crystal	theory	remark	formation energy (against CH4(g), NH3(g) and H2(g)) [eV]
CH3NC(CH3)NCH_ads on ruthenium (10-15)	r²SCAN+rVV10//rev-vdW-DF2	the same calculation in rev-vdW-DF2 missed its lab check	3.45